formula & space group & method & average volume per atom [Å³ per atom] \\
\hline
sodium magnesium tin sulfide Na$_{2}$MgSnS$_{4}$ & I$\bar{4}$ & r²SCAN+rVV10 & 25 \\
Ca$_{3}$Au$_{4}$ intermetallic & R$\bar{3}$ & r²SCAN & 23 \\